[PBEsol] Mn-Fe-Pt-Ni compound Mn2FePtNi4 in P-1, No. 2: average nearest-neighbor distance around Mn (CN = 12) = 2.532 angstrom
[PBEsol] Mn-Fe-Pd-Ni compound Mn2Fe2PdNi5 in Pmmm, No. 47: average nearest-neighbor distance around Mn (CN = 12) = 2.524 angstrom
[PBEsol] Mn2PtNi6 in C2/m: average nearest-neighbor distance around Mn (CN = 12) = 2.530 angstrom
[PBEsol] MnFeCo4Pd2Ni8 in Fmmm, No. 69: average nearest-neighbor distance around Mn (CN = 12) = 2.482 angstrom